Computed values

crystal; system; theory; remark; result
antiparallel bilayer of CdI2-type PbCl2 on InSe in AbbA AcB stacking; site letters run upward, cations lowercase and anions uppercase, layers constrained to equal in-plane lattice constants; optB86b-vdW; not checked against measurements; electrostatic potential step (vacuum above minus below) 34.0 mV
bilayer of GaSe-type Ga2SSe (Se-Ga-Ga-S from the bottom) on H-MoTe2 in AbA AbbA stacking; site letters run upward, cations lowercase and anions uppercase, layers constrained to equal in-plane lattice constants; HSE06-D3(BJ) on r2SCAN+rVV10 geometries; not checked against measurements; electrostatic potential step (vacuum above minus below) -200.1 mV
bilayer of MoSSe (S-Mo-Se from the bottom) on MoSe2 in AbA AbA stacking; site letters run upward, cations lowercase and anions uppercase, layers constrained to equal in-plane lattice constants; HSE06-D3(BJ) on r2SCAN+rVV10 geometries; not checked against measurements; electrostatic potential step (vacuum above minus below) 743.0 mV
a parallel bilayer of HfS2 on H-MoTe2 in AbA AbC stacking; sites lettered from the bottom, anions in capitals, strained to a common lattice; HSE06-D3(BJ) on r2SCAN+rVV10 geometries; not checked against measurements; electrostatic potential step (vacuum above minus below) -157.6 mV
Ga₂Se₃/Ga₂Se₃ bilayer with α-In₂Se₃-type layers, octahedral sides outward and stacking sequence AcBbA BcCaB; registry given bottom first, anions in caps; rev-vdW-DF2; not checked against measurements; "electrostatic potential step (vacuum above minus below) -25.0 mV; interlayer shear mode of rigid layers 12.2 cm-1; interlayer breathing mode of rigid layers 22.4 cm-1; mean electrostatic potential at the upper layer's atoms minus the lower's -26.0 mV"
a bilayer of α-In2Se3 (fourfold side down) on α-In2Se3 (fourfold side up) in AcBbA BcCaB stacking; under a vertical pressure of 0.5 GPa, sites lettered from the bottom, anions in capitals; rev-vdW-DF2; "not checked against measurements; a layer's own planes slip at some shifts, so it may keep its form only by symmetry"; "electrostatic potential step (vacuum above minus below) -12.7 mV; interlayer shear mode of rigid layers 13.6 cm-1; interlayer breathing mode of rigid layers 24.1 cm-1; mean electrostatic potential at the upper layer's atoms minus the lower's -13.2 mV"
MoSSe-on-WSe₂ bilayer in metal-over-metal AbA CbC stacking (S-Mo-Se, S facing WSe₂); site letters run upward, cations lowercase and anions uppercase, layers constrained to equal in-plane lattice constants; rev-vdW-DF2; not checked against measurements; "electrostatic potential step (vacuum above minus below) 578.9 mV; interlayer shear mode of rigid layers 13.9 cm-1; interlayer breathing mode of rigid layers 27.5 cm-1"
stack of two WSSe monolayers with opposing dipoles (Se-W-S/S-W-Se) in the AbA BcB arrangement; registry given bottom first, anions in caps; HSE06-D3(BJ) on r2SCAN+rVV10 geometries; not checked against measurements; electrostatic potential step (vacuum above minus below) -57.0 mV
an antiparallel bilayer of PtSe2 in AbC AcB stacking; under a vertical pressure of 2 GPa, sites lettered from the bottom, anions in capitals; rev-vdW-DF2; not checked against measurements; "electrostatic potential step (vacuum above minus below) 107.3 mV; interlayer shear mode of rigid layers 23.0 cm-1; interlayer breathing mode of rigid layers 38.1 cm-1; mean electrostatic potential at the upper layer's atoms minus the lower's 91.5 mV"
R-type WSe₂ homobilayer with AbA BcB stacking; 4 GPa out-of-plane compression, bottom-to-top site notation, anions capitalized; rev-vdW-DF2; not checked against measurements; "electrostatic potential step (vacuum above minus below) -99.0 mV; interlayer shear mode of rigid layers 23.4 cm-1; interlayer breathing mode of rigid layers 41.1 cm-1; splitting of the top two valence bands at K 120 meV; mean electrostatic potential at the upper layer's atoms minus the lower's -95.7 mV"
antiparallel bilayer of SnS2 on GaS midway between AbbA BaC and AbbA CbA stacking; site letters run upward, cations lowercase and anions uppercase, layers constrained to equal in-plane lattice constants; optB86b-vdW; not checked against measurements; electrostatic potential step (vacuum above minus below) -43.7 mV
antiparallel bilayer of GaSe-type AlTe on InSe in AbbA CbbC stacking; site letters run upward, cations lowercase and anions uppercase, layers constrained to equal in-plane lattice constants; HSE06-D3(BJ) on r2SCAN+rVV10 geometries; not checked against measurements; electrostatic potential step (vacuum above minus below) 89.3 mV
stack of MoSe2, WSe2 and WSe2 (bottom to top) in AbA BaB CbC stacking; site letters run upward, cations lowercase and anions uppercase, layers constrained to equal in-plane lattice constants; HSE06-D3(BJ) on r2SCAN+rVV10 geometries; not checked against measurements; "electrostatic potential step (vacuum above minus below) 72.6 mV; out-of-plane 2D polarization (positive upward) 0.643 pC/m"
R-type WS₂ homobilayer with AbA BcB stacking; 8 GPa out-of-plane compression, bottom-to-top site notation, anions capitalized; optB86b-vdW; not checked against measurements; "electrostatic potential step (vacuum above minus below) -146.2 mV; interlayer shear mode of rigid layers 33.6 cm-1; interlayer breathing mode of rigid layers 58.3 cm-1; splitting of the top two valence bands at K 177 meV; mean electrostatic potential at the upper layer's atoms minus the lower's -144.5 mV"
an antiparallel bilayer of HfS2 in AbC AcB stacking; under a vertical pressure of 2 GPa, sites lettered from the bottom, anions in capitals; optB86b-vdW; not checked against measurements; "electrostatic potential step (vacuum above minus below) 50.1 mV; interlayer shear mode of rigid layers 18.4 cm-1; interlayer breathing mode of rigid layers 43.4 cm-1; mean electrostatic potential at the upper layer's atoms minus the lower's 37.9 mV"
parallel bilayer of CdI2-type ZnCl2 on H-MoTe2 in AbA BcA stacking; site letters run upward, cations lowercase and anions uppercase, layers constrained to equal in-plane lattice constants; rev-vdW-DF2; not checked against measurements; "electrostatic potential step (vacuum above minus below) 109.8 mV; interlayer shear mode of rigid layers 15.9 cm-1; interlayer breathing mode of rigid layers 30.9 cm-1"
parallel bilayer of boron phosphide on WS2 in AbA Ca stacking; site letters run upward, cations lowercase and anions uppercase, layers constrained to equal in-plane lattice constants; HSE06-D3(BJ) on r2SCAN+rVV10 geometries; not checked against measurements; electrostatic potential step (vacuum above minus below) 100.7 mV
bilayer of α-In2Se3-type In2S3 (fourfold side down) midway between AbBcA BcCaB and AbBcA CaAbC stacking; registry given bottom first, anions in caps; HSE06-D3(BJ) on r2SCAN+rVV10 geometries; "not checked against measurements; a layer's own planes slip at some shifts, so it may keep its form only by symmetry"; electrostatic potential step (vacuum above minus below) -3376.6 mV
7-layer stack of H-MoTe2 in AbA BcB CaC AbA BcB CaC AbA stacking; registry given bottom first, anions in caps; HSE06-D3(BJ) on r2SCAN+rVV10 geometries; not checked against measurements; "electrostatic potential step (vacuum above minus below) -317.6 mV; out-of-plane 2D polarization (positive upward) -2.812 pC/m"
a bilayer of H-MoSTe (S-Mo-Te from the bottom) on WSe2 in AbA BcB stacking; sites lettered from the bottom, anions in capitals, strained to a common lattice; rev-vdW-DF2; not checked against measurements; "electrostatic potential step (vacuum above minus below) 1251.0 mV; interlayer shear mode of rigid layers 18.3 cm-1; interlayer breathing mode of rigid layers 29.1 cm-1"
a 3-layer stack of InSe in AbbA BccB AbbA stacking; sites lettered from the bottom, anions in capitals; HSE06-D3(BJ) on r2SCAN+rVV10 geometries; not checked against measurements; "electrostatic potential step (vacuum above minus below) 0.0 mV; out-of-plane 2D polarization (positive upward) 0.000 pC/m"
parallel-stacked BN bilayer with the top-layer anions directly above the bottom-layer cations; biaxial strain of +2%, stacking sequence read from the bottom up, capital letters denote anions; optB86b-vdW; not checked against measurements; "electrostatic potential step (vacuum above minus below) 154.0 mV; interlayer shear mode of rigid layers 36.8 cm-1; interlayer breathing mode of rigid layers 87.7 cm-1; mean electrostatic potential at the upper layer's atoms minus the lower's 149.3 mV"
parallel bilayer of PtS2 on H-MoTe2 midway between AbA BcA and AbA CaB stacking; site letters run upward, cations lowercase and anions uppercase, layers constrained to equal in-plane lattice constants; optB86b-vdW; not checked against measurements; electrostatic potential step (vacuum above minus below) -318.3 mV
antiparallel bilayer of WS2 on MoS2 in AbA AcA stacking; site letters run upward, cations lowercase and anions uppercase, layers constrained to equal in-plane lattice constants; rev-vdW-DF2; not checked against measurements; electrostatic potential step (vacuum above minus below) 16.4 mV
a bilayer of H-WSTe (S-W-Te from the bottom) on WSe2 in AbA CbC stacking; sites lettered from the bottom, anions in capitals, strained to a common lattice; HSE06-D3(BJ) on r2SCAN+rVV10 geometries; not checked against measurements; electrostatic potential step (vacuum above minus below) 1455.5 mV
antiparallel-stacked heterobilayer of ZrSe₂ atop GaSe with the stacking sequence AbbA BaC; site letters run upward, cations lowercase and anions uppercase, layers constrained to equal in-plane lattice constants; optB86b-vdW; not checked against measurements; "electrostatic potential step (vacuum above minus below) -38.9 mV; interlayer shear mode of rigid layers 11.0 cm-1; interlayer breathing mode of rigid layers 28.2 cm-1"
R-type MoS₂ homobilayer with AbA BcB stacking; registry given bottom first, anions in caps; rev-vdW-DF2; not checked against measurements; "electrostatic potential step (vacuum above minus below) -62.6 mV; interlayer shear mode of rigid layers 22.6 cm-1; interlayer breathing mode of rigid layers 37.1 cm-1; splitting of the top two valence bands at K 68 meV; mean electrostatic potential at the upper layer's atoms minus the lower's -60.9 mV"
vdW heterobilayer (top layer HfSe₂, bottom layer GaSe, parallel alignment, AbbA BcA stacking); site letters run upward, cations lowercase and anions uppercase, layers constrained to equal in-plane lattice constants; HSE06-D3(BJ) on r2SCAN+rVV10 geometries; not checked against measurements; electrostatic potential step (vacuum above minus below) -26.8 mV
WSSe/WSe₂ heterobilayer with AbA CaC stacking (WSSe on top, S-W-Se from bottom to top); site letters run upward, cations lowercase and anions uppercase, layers constrained to equal in-plane lattice constants; HSE06-D3(BJ) on r2SCAN+rVV10 geometries; not checked against measurements; electrostatic potential step (vacuum above minus below) 743.0 mV
a bilayer of GaSe-type In2SSe (Se-In-In-S from the bottom) on InSe midway between AbbA BccB and AbbA CaaC stacking; sites lettered from the bottom, anions in capitals, strained to a common lattice; HSE06-D3(BJ) on r2SCAN+rVV10 geometries; not checked against measurements; electrostatic potential step (vacuum above minus below) -182.4 mV
3-layer stack of GaS in AbbA BaaB AbbA stacking; registry given bottom first, anions in caps; HSE06-D3(BJ) on r2SCAN+rVV10 geometries; not checked against measurements; "electrostatic potential step (vacuum above minus below) 0.0 mV; out-of-plane 2D polarization (positive upward) 0.000 pC/m"
parallel bilayer of CdI2-type CaCl2 on InSe midway between AbbA BcA and AbbA CaB stacking; site letters run upward, cations lowercase and anions uppercase, layers constrained to equal in-plane lattice constants; optB86b-vdW; not checked against measurements; electrostatic potential step (vacuum above minus below) 94.2 mV